Crystal & System & Method & Remark & ⁷¹Ga C_Q [MHz] \\
\hline
amorphous InGaZnO4 (cooled at 270 K/ps) & Ga atom (bonded to 4 O at 1.85 to 1.91 Å), defect-free, quenched sample 5 & r2SCAN with semicore states & such values missed their lab check; a learned potential made the glass & 14.9 \\